First-principles data

| compound | symmetry | theory | formation energy per atom [eV/atom] |
|---|---|---|---|
| Zr$_{5}$Ru$_{19}$P$_{12}$ | P$\bar{6}$2m | DFT-r2SCAN | -0.9 |
| La3Mg2Co | Cmmm | DFT-r2SCAN | 0.0 |
| ScRuAgIn | F-43m | DFT-r2SCAN | -0.3 |
| Ni3Be2Si2 | R3m | DFT-r2SCAN | -0.5 |
| LaYAg$_{2}$Sb$_{4}$ | P4mm | r2SCAN+rVV10 | -0.8 |
| Mg$_{2}$HfPd$_{3}$ | Cmmm | DFT-r2SCAN | -0.7 |
| K$_{2}$Cu$_{3}$(SeO$_{3}$)$_{4}$ | P$\bar{1}$ | DFT-r2SCAN | -1.0 |
| Mn2Ta9S6 | P-62m | DFT-r2SCAN | -0.8 |
| Li2BaBe4O6 | P4/ncc | DFT-r2SCAN | -2.8 |
| Sr$_{2}$GaSn$_{3}$ | Pmm2 | DFT-r2SCAN | -0.5 |
| Cs$_{3}$CuCl$_{4}$ | Pmn2$_{1}$ | r2SCAN+rVV10 | -1.8 |
| LaSc$_{5}$Ru$_{4}$ | P4/mmm | DFT-r2SCAN | -0.5 |
| Yb$_{3}$Ir$_{4}$Ge$_{13}$ | Pm$\bar{3}$n | DFT-r2SCAN | -0.5 |
| SrIrSb$_{2}$ | Cmcm | r2SCAN+rVV10 | -0.7 |
| Rb3BiS3 | P213 | r2SCAN+rVV10 | -1.1 |
| Na$_{2}$AmAtO$_{6}$ | R$\bar{3}$ | DFT-r2SCAN | -1.6 |
| BaAg10Ga2 | Fmmm | DFT-r2SCAN | -0.1 |
| La$_{5}$CoGe$_{2}$ | Pbam | DFT-r2SCAN | -0.6 |
| Ba$_{2}$Rb$_{2}$S$_{6}$U | C2/m | r2SCAN+rVV10 | -1.8 |
| Pb$_{3}$CdI$_{2}$Cl$_{6}$ | C2/m | r2SCAN+rVV10 | -1.2 |
| Pd$_{12}$PtBi$_{3}$ | P4/mmm | DFT-r2SCAN | -0.2 |
| Hf$_{2}$ZrNiPd$_{3}$As$_{4}$ | Pm | DFT-r2SCAN | -0.9 |
| Li3As11 | Cm | DFT-r2SCAN | -0.3 |
| PtRh$_{5}$Te$_{12}$ | C2/m | r2SCAN+rVV10 | -0.4 |
| CaCoO$_{3}$ | P$\bar{1}$ | r2SCAN+U | -1.9 |
| ScAl$_{2}$Ge | P4/mmm | DFT-r2SCAN | -0.4 |
| Zr$_{4}$Ag | I4/mmm | DFT-r2SCAN | 0.0 |
| LiNpZrSe$_{4}$ | Imma | r2SCAN+rVV10 | -1.6 |
| Cs$_{2}$Pu$_{3}$O$_{8}$(TeO$_{3}$)$_{2}$ | P$\bar{1}$ | r2SCAN+U | -2.2 |
| CsTlCrCl$_{6}$ | P312 | r2SCAN+U+rVV10 | -1.4 |
| Sr$_{22}$Nb$_{10}$O$_{47}$ | P1 | DFT-r2SCAN | -3.1 |
| CrGeON | Pmc2$_{1}$ | DFT-r2SCAN | -0.6 |